With r2SCAN, we obtain for a Rh dopant on a Hf site in monoclinic HfO2 (overall spin moment 1 μB when the defect charge is -2, 0 μB when it is -3, metastable arrangement when it is -3) (remark: a lower electronic state was found; such energies were too low in their lab check) a vertical photoionization energy (electron release from charge -3) of 2.62 eV.
With HSE06, we obtain for N on O's site next to interstitial H in wurtzite ZnO in P63mc (in its lowest form at each charge) (remark: not checked against measurements) a lowest principal value of the elastic dipole (positive if it expands the crystal) (charge +1, Fermi level at the valence band top) of 7.1 eV, a middle principal value of the elastic dipole (positive if it expands the crystal) (charge +1, Fermi level at the valence band top) of 8.2 eV and a highest principal value of the elastic dipole (positive if it expands the crystal) (charge +1, Fermi level at the valence band top) of 9.7 eV.
Calculations on the reaction AlF3(CO)(g) + e⁻ → AlF2(CO)⁻(g, weakly bound fragment complex) + F(g) with r2SCAN-D4//ωB97X-D3(BJ) (remark: not checked against measurements) yield a thermochemical threshold energy at 0 K of 5.23 eV.
With rev-vdW-DF2 + harmonic transition-state theory, we obtain for B diffusion toward the bulk at the Pt(111) surface (2.1 B/nm², most stable surface site → most stable subsurface site within the top 2.15 Å) (remark: not checked against measurements) a log10 of the rate constant in s⁻¹ (200 °C) of 12.2, a log10 of the rate constant in s⁻¹ (300 °C) of 12.4 and a log10 of the rate constant in s⁻¹ (400 °C) of 12.4.
Calculations on one impact of a neutral 15 eV Ar atom on rearranged form of amorphous SiO2 with F (incident along the normal, aimed at a point 0.1 Å from the middle of the widest gap between the top atoms, on a line that passes 1.84 Å from F 0.5 Å below the top and 1.56 Å from O 1.2 Å below the top, slab at 0 K) with r2SCAN molecular dynamics (remark: not checked against measurements; one trajectory, not a mean; a learned potential made the glass) yield a number of the slab's bonds left broken of 0.00.
Calculations on dissociative electron attachment to gas-phase PCl yielding Cl⁻ and P with CCSD(T)//ωB97X-D3(BJ) (remark: not checked against measurements) yield a thermochemical threshold energy at 0 K of -0.33 eV.
Calculations on a surface Zn atom (bonded to 3 O, and to N of the adsorbate; 1.5 Å below the adsorbate-free surface's top heavy atom; one of 2 alike) beside intact adsorbed SiMe2(NMe2)2 on bare amorphous InGaZnO4 (coverage 0.86 per nm²) with r2SCAN+rVV10 (remark: one small patch, and a learned potential made the glass) yield a shortest bond length Zn-O of 1.91 Å, a longest bond length Zn-O of 2.01 Å and a bond length Zn-N (to the adsorbate) of 2.13 Å.
With PBE0-D3(BJ)//ωB97X-D3(BJ), we obtain for the gas-phase ligand exchange MoF6 + Zn(C2H5)2 → Mo(C2H5)F5 + Zn(C2H5)F (remark: not checked against measurements) an activation enthalpy at 298 K (from separated reactants, singlet path) of 32.8 kJ/mol.
Calculations on HCOOH on Mo(110) bearing a (2×1) half layer of O at threefold sites (molecularly adsorbed at 0.89 per nm²) with rev-vdW-DF2 (remark: not checked against measurements; at best metastable, as a reacted form is lower in r2SCAN+rVV10) yield an adsorption energy (negative if bound) of -1.07 eV.
With PBEsol, we obtain for the band of the antisymmetric C-H stretch of CH3 bonded to C (2 modes per cell) at the reacting site after the step Si-H* + Hf(NEtMe)4 → Si-NEtMe* + HfH(NEtMe)3 on H-passivated Si(100)-2×1 surface made up of H–Si–Si–H dimers (computational cell 1.2 nm² in area) (remark: not checked against measurements; the product may have lower forms) an infrared intensity (per cell, field normal to the surface) of 7.4 km/mol.
With r2SCAN, we obtain for V_O containing one H in amorphous In_1Ga_1Zn_2O_x (q = -1, H–Zn = 1.70 and 1.75 Å, nearest O at 2.58 Å from H) (remark: a learned potential made the glass; this method's wavenumbers just missed their lab check) a highest harmonic wavenumber of H of 1339 cm-1 and a Bader charge of H of -0.42 e.
With r2SCAN+rVV10, we obtain for the reaction O-Hf(NMe2)3* + H2O → O-Hf(NMe2)2(OH)* + HNMe2 (co-reactant's ligand exchange; following O-H* + Hf(NMe2)4 → O-Hf(NMe2)3* + HNMe2; the grafted Hf is bonded to two O and one OH of the surface) on m-ZrO2(001) surface hydroxylated with 7.5 bridge-bonded OH per nm² (slab model with a 1.07 nm² lateral cell) a zero-point correction to the activation barrier (from an intermediate) of -0.01 eV, a zero-point correction to the transition-state energy (relative to the separated reactants) of 0.08 eV, a zero-point correction to the adsorption energy before reaction of 0.15 eV and a zero-point correction to the reaction energy (from the separated reactants to the separated products) of 0.13 eV.
With harmonic transition-state theory on RPBE//rev-vdW-DF2, we obtain for the decomposition of the HCl adsorbate to Cl and H adatoms on aluminum-terminated theta-CuAl2(001) a log10 of the forward rate constant in s⁻¹ (200 °C) of 11.0, a log10 of the forward rate constant in s⁻¹ (300 °C) of 11.2, a log10 of the forward rate constant in s⁻¹ (400 °C) of 11.3, a log10 of the backward rate constant in s⁻¹ (300 °C, per site at unit coverages) of -0.1 and a log10 of the reaction probability per collision from the gas (300 °C) of -2.6.
With r2SCAN+rVV10//rev-vdW-DF2, we obtain for surface decomposition of CH3CHCHC(CH3)O* to CH3CCHC(CH3)O* + H* on the Si termination of CoSi2(111) (remark: the same calculation in rev-vdW-DF2 missed its lab check) an activation barrier from the adsorbed reactant of 0.62 eV and an energy of the transition state relative to the gas-phase reactant of -1.45 eV.
With r2SCAN+rVV10, we obtain for the reaction MoO2Cl2 → MoO2Cl* + Cl* at a full inhibitor layer of thiophene (bound by thiophene → C4H3S* + ½ H2; 3.9 per nm²), less one molecule per cell, on bare TiN(100) (1.78 nm² cell) (remark: not checked against measurements; its electronic state is in doubt; the inhibitors move aside, over an unknown barrier) a transition-state energy (relative to the separated reactants) of -3.48 eV, a shift of the transition-state energy by the inhibitor (inhibited less uninhibited surface, each at its best site) of 0.47 eV and a reaction energy (from the separated reactants to the adsorbed products) of -3.95 eV.
With optB88-vdW//rev-vdW-DF2, we obtain for the AlRu (110) surface in Pm-3m, cubic (remark: not checked against measurements) a work function of 4.93 eV.
With PBEsol, we obtain for a single Ru adatom on one layer of pseudomorphic Ag on W(110) (remark: not checked against measurements; the clean slab's structure differs between functionals; the added element's arrangement is assumed) a hopping diffusion barrier in the easiest direction of 0.379 eV and a barrier for exchange with a surface atom of 0.837 eV.
Calculations on the reaction Mo(C6H6)* + H2 → Mo(H2)* + C6H6 (with the co-reactant's H-H bond parted) on amorphous Si3N4 with 4.3 NH2 and 4.3 NH per nm², carrying the product of Mo(C6H6)2 → Mo(C6H6)* + C6H6 (1.16 nm² cell) with HSE06-D3(BJ)//r2SCAN+rVV10 (remark: not checked against measurements; its edge-sharing tetrahedra may be unusually reactive; one patch of a glass that a learned potential made; the precursor's own reaction is doubtful; the slab has a lower form) yield a reaction energy (from the separated reactants to the separated products) of 2.43 eV.
Calculations on the removal of one surface atom as NiF2(g) on (010) surface of NiSi (indexed in Pnma with b as the shortest axis), initially clean, following adsorption of 14.2 fluorine atoms per nm² (periodic surface cell, 1.13 nm² in area) with RPBE//r2SCAN+rVV10 (remark: not checked against measurements; a rebuilt layer, which a real surface needn't reach; an upper bound; the starting surface has a lower form) yield a removal energy (at the easiest site found, with any ligands taken from the surface) of 4.33 eV.
Calculations on a Bi dopant on a Pb site in tetragonal TiPbO3 in P4mm, tetragonal with DD-RSH-CAM yield a distance from the Bi atom to its nearest neighbour, O (charge +1) of 2.24 Å, a displacement of the Bi atom from the lattice site (charge +1) of 0.20 Å, a distance from the Bi atom to its nearest neighbour, O (charge 0) of 2.23 Å and a displacement of the Bi atom from the lattice site (charge 0) of 0.20 Å.
Calculations on a 3-atom Sb cluster on a free monolayer of MoS2, with one top S in 16 missing (lowest form found, unreacted with the surface) with rev-vdW-DF2 (remark: the same calculation in r2SCAN+rVV10 missed its lab check; a cluster changed between flat and heaped in this method; the flat form isn't level) yield a binding energy per atom against free atoms (positive if bound) of 2.57 eV.
Calculations on the third intermediate in the aqueous cleavage of the V-O bond of VO(OH)2-OVO(OH)2 (a cluster model of V2O5) by H2O2 (keeping its O-O bond) (3 further explicit waters, etchant at 1 mol/L, a path on which the metal first binds the new group; at this point: with the bond whole and a new group other than water on the metal) with ωB97M-V/SMD//B3LYP-D4 yield a V-O Wiberg bond order (bond to the leaving group) of 0.65, an intrinsic atomic orbital charge on the central V of 1.44 e and an intrinsic atomic orbital charge on the leaving O of -0.77 e.
Calculations on a pair of neutral V and Bi atoms in vacuum (lowest state found, head-on (180° c.m. scattering), c.m. energies) with scalar-relativistic CCSD(T) (remark: not checked against measurements) yield a distance of closest approach (at 1000 eV) of 0.657 Å and a distance of closest approach (at 3000 eV) of 0.471 Å.
Calculations on the reaction CCHCHO* + O* → CCHCO* + OH* on Co(0001) with rev-vdW-DF2 (remark: not checked against measurements) yield a reaction energy (each species adsorbed separately) of 0.31 eV.
With LAK on r2SCAN geometries, we obtain for a Ga atom (bonded to 5 O at 1.85 to 2.09 Å) in amorphous oxide with a metal composition of In:Ga:Zn = 10:1:1 (melt-quench model no. 4, without defects) (remark: such values missed their lab check; a learned potential made the glass) a quadrupole coupling C_Q of ⁷¹Ga of 11.6 MHz.
Calculations on OH⁻-induced Si–H bond rupture in SiH(SiH3)2-H (a molecular model of silicon) in aqueous media (extra explicit waters: 2, etchant: 1 M, mechanism: associative) with PBE0-D3(BJ)/SMD//B3LYP-D4 (remark: this method missed its lab check; the change with temperature is unreliable; rough, as its top isn't a saddle) yield a log10 of the Eyring rate per bond in s⁻¹ (80 °C, 1 mol/L of etchant) of 2.0.
Calculations on a Zn atom (bonded to 5 O; 3.64 Å from the defect) at an O vacancy holding one H (charge +1; as H on metal; the missing O was bonded to 1 In and 3 Zn; nearest metals Zn at 1.9 Å, Zn at 2.0 Å, In at 2.3 Å, Zn at 2.4 Å and Zn at 3.1 Å) in amorphous In-Zn oxide (In:Zn = 1:3) with LAK on r2SCAN geometries (remark: such values missed their lab check; a learned potential made the glass) yield a quadrupole coupling C_Q of ⁶⁷Zn of 17.7 MHz.
Calculations on RuO4 adsorbed on a full inhibitor layer of acetylacetone (enol) (bound by Hacac → C5H7O2* + ½ H2; 2.7 per nm²) on Cu(111) (clean surface) (1.48 nm² of surface per supercell) with optB88-vdW//r2SCAN+rVV10 (remark: not checked against measurements; the inhibitors move aside, over an unknown barrier) yield a molecular adsorption energy (negative if bound) of -3.15 eV.
With r2SCAN, we obtain for Mg_Ta in a-Ta36Si14N50 (averaged over sites) (remark: a learned potential made the glass) a Bader charge of Mg of 1.69 e, a Bader volume of Mg of 4.7 Å³, a magnetic moment of Mg of 0.0 μB and a distance from Mg to its nearest atom of 2.06 Å.
With r2SCAN+rVV10, we obtain for the reaction O-H* + Mo(NMe2)4 → O-Mo(NMe2)3* + HNMe2 (Mo(NMe2)4 = tetrakis(dimethylamido)molybdenum) on non-crystalline Al2O3 with 7.2 surface OH groups per square nanometer (1.11 nm² of surface per supercell) (remark: a structure isn't fully relaxed; one patch of a glass that a learned potential made; the slab has a lower form) a Bader charge of the reacting Mo atom at the transition state of 1.89 e and a Bader charge of the reacting N atom at the transition state of -1.17 e.
With RPBE//rev-vdW-DF2, we obtain for the reaction CH3CHCH2* → CH3CCH2* + H* on Al-terminated γ-TiAl(110) (remark: not checked against measurements) a reaction energy (each species adsorbed separately) of 0.21 eV.
Calculations on Ti3B4 in Immm, orthorhombic (relaxed using the r2SCAN functional, a the shortest axis and c the longest) with HSE06 yield a product ρλ of resistivity and mean free path (constant mean free path, along a) of 8.79 ×10⁻¹⁶ Ω m², a product ρλ of resistivity and mean free path (constant mean free path, along b) of 20.6 ×10⁻¹⁶ Ω m², a product ρλ of resistivity and mean free path (constant mean free path, along c) of 24.6 ×10⁻¹⁶ Ω m² and a product ρλ of resistivity and mean free path (constant mean free path, from the conductivity's mean over directions) of 14.8 ×10⁻¹⁶ Ω m².